- HfZrO4 in P-1, S_{O} center, ordered alloy, 2i site coordinated by 1 Hf, 2 Zr and 1 O, mean distance 2.20 Å: HSE06 (remark: this charge state isn't settled) distance from the S atom to its nearest neighbour, Hf (charge 0) 2.38 Å, displacement of the S atom from the lattice site (charge 0) 0.77 Å, distance from the S atom to its nearest neighbour, Hf (charge -2) 2.38 Å, displacement of the S atom from the lattice site (charge -2) 1.19 Å
- t-HfO2, S_{O} center: HSE06 (remark: this charge state isn't settled) distance from the S atom to its nearest neighbour, Hf (charge -2) 2.40 Å, displacement of the S atom from the lattice site (charge -2) 0.44 Å, distance from the S atom to its nearest neighbour, Hf (charge -4) 2.38 Å, displacement of the S atom from the lattice site (charge -4) 0.32 Å